aluminum nitride, Al-site Pt (PtAl), orientation-averaged, defect charge +1, spin moment 2 μB, concentration 1·10²⁰ cm⁻³, neglecting scattering by free electrons and holes by r²SCAN + T-matrix and Boltzmann transport (remark: this method missed its lab check on dopants that give free carriers; the defect's scattering is probably a little low; leaves out scattering by the defect's spin or reorientation) → lattice thermal conductivity at 300 K (free paths limited by boundaries to 20 nm) 28.0 W/(m K), lattice thermal conductivity at 300 K (free paths limited by boundaries to 100 nm) 56.5 W/(m K), lattice thermal conductivity at 300 K (free paths limited by boundaries to 1000 nm) 82.5 W/(m K)
bare Rh(111), ordered monolayer of the phosphonic acid C4H11O3P (R-PO(OH)2 → RPO3* + H2, R = butyl) by BEEF-vdW on rev-vdW-DF2 geometries (remark: this kind of calculation missed its lab check) → packing density with the lowest energy per molecule (out of 3.22, 4.02 and 4.6) 3.22 molecules/nm²
niobium carbide (space group Fm-3m, no. 225), Nb-site Sn (SnNb) by r²SCAN (remark: not checked against measurements) → solution energy (against bulk Sn and bulk Nb) 5.41 eV
RhAl(110)/Pca2_1-ZrO₂(001)/RhAl(110) heterostructure under short-circuit boundary conditions, 8-cation-layer monodomain film, abrupt interfaces, CsCl-type RhAl electrodes strained to match, cubic fluorite as the polarization reference by TASK on r²SCAN+rVV10 geometries (remark: the same calculation in r2SCAN+rVV10 missed its lab check; includes any change in the interface's bonding) → change in the electron barrier on polarization switching (pointing away from the electrode minus toward it) -0.58 eV
hexagonal lanthanum oxide, La-site Cr (CrLa), charge -2, spin 5/2, about C1 symmetry, nucleus: O with 3 La at 2.35 to 2.36 Å and 1 Cr at 2.63 Å, 2.63 Å from the atom with the most spin by HSE (remark: this charge is never the stable one; the ground state is unsure) → principal ¹⁷O hyperfine value (smallest in size) -4.14 MHz, principal ¹⁷O hyperfine value (middle in size) -4.54 MHz, principal ¹⁷O hyperfine value (largest in size) -5.27 MHz, core-polarization part of the isotropic ¹⁷O hyperfine coupling 0.14 MHz
Si–N scission of a water-solvated silicon nitride cluster (Si(NHSiH₃)F₂-NHSiH₃) by H₃PO₄ in combination with the H₃O⁺ cation, 3 additional explicit water molecules, 1 M preassociated etchant, associative pathway by LC-ωPBE-D3(BJ)/SMD//B3LYP-D4 (remark: this method missed its lab check; the change with temperature is unreliable; ωB97M-V's Si-N barriers are far below those from measured etch rates) → log10 of the Eyring rate per bond in s⁻¹ (80 °C, 1 mol/L of preassociated etchant) 3.8, log10 of the Eyring rate per bond in s⁻¹ (160 °C, 1 mol/L of preassociated etchant) 3.7
silicon, defect pair of substitutional Te and substitutional Pt (TeSi–PtSi), charge +1, spin 1/2, about Cs symmetry, nucleus: Si with 4 Si at 2.35 to 2.36 Å, 5.88 Å from the atom with the most spin, mean of 2 alike by r²SCAN on HSE06 geometries → net spin on the atom (in its Voronoi cell) 0.032 electrons
monoclinic zirconia, defect pair of an O vacancy and Zr-site Ga (VO–GaZr), charge -2, spin 1/2, on the O site with 3 Zr at a mean 2.09 Å, about C1 symmetry, nucleus: O with 4 Zr at 2.14 to 2.28 Å, 2.21 Å from the atom with the most spin by HSE → isotropic ¹⁷O hyperfine coupling a -0.10 MHz, axial ¹⁷O hyperfine coupling b (A∥ = a + 2b) -5.94 MHz, quadrupole coupling eQVzz/h of ¹⁷O -0.30 MHz, field-gradient asymmetry η 0.76, net spin on the atom (in its Voronoi cell) 0.066 electrons, net p spin on the atom (in its PAW sphere) 0.016 electrons